Computed values

r²SCAN run on (311)-oriented rock salt InAs surface finished: surface energy σ = 0.47 J/m² [experimental value: InAs (F-43m): surface energy = 0.43 J/m² (single crystal, (110) face, indentation)]
r2SCAN+rVV10 run on niobium tungsten carbide (Nb₃WC₄) in Pm3̄m, (110) slab finished: surface energy σ = 2.53 J/m²